Computed values

Formula; Method; Ideal work of separation (W_sep) [J/m²]; Shortest distance across the interface [Å]; Potential step due to the interface dipole [eV]
Cmcm InPO4(011) on Pbcn Rh2O3(100); r²SCAN+rVV10; 1.54; 2.05; 1.49